DFT results

r2SCAN+rVV10 on rescaled rev-vdW-DF2 geometries predicts that a single niobium atom substituted into the molybdenum lattice 4.4 Å beneath the (110) face (remark: the same calculation in rev-vdW-DF2 missed its lab check on pure metals) has a substitution energy of Nb for Mo relative to bulk Nb and bulk Mo of -0.43 eV.
rev-vdW-DF2 gives I in place of one Si atom 5.1 Å below the Si-terminated C49-TiSi2(021) surface (axes a < c < b) (remark: this method missed its lab check on pure metals; the real surface would probably be partly covered by its own adatoms) a substitution energy ΔE_sub (I source: HI gas minus 0.5 H2, Si sink: solid Si) of 2.96 eV.
rev-vdW-DF2 predicts that As in place of one Si atom 2.7 Å below the Si-terminated hexagonal MoSi2(10-11) surface (remark: this method missed its lab check on pure metals) has an As-on-Si defect formation energy E_f (chemical potentials: gas-phase AsH3 − 3/2 H2 for As, elemental solid for Si) of -0.08 eV and a solute segregation energy (zero at the corresponding site 4.5 Å deep, negative where this site is more stable) of -0.12 eV.
BEEF-vdW on rescaled rev-vdW-DF2 geometries predicts that a single zirconium atom substituted into the rhodium lattice 4.3 Å beneath the (111) face (remark: the same calculation in rev-vdW-DF2 missed its lab check on pure metals) has a substitution energy of Zr for Rh relative to bulk Zr and bulk Rh of -2.19 eV.